Calculations on ZnCd$_{3}$S$_{2}$Te$_{2}$ in Fmm2 with r²SCAN yield a calculated band gap E$_{g}$ of 0.97 eV.

With PBEsol0, we obtain for Sn$_{2}$Pb$_{3}$Se$_{2}$Te$_{3}$ in R3m (-0.8% axial strain in the [1-100] direction) a calculated band gap E$_{g}$ of 0.82 eV.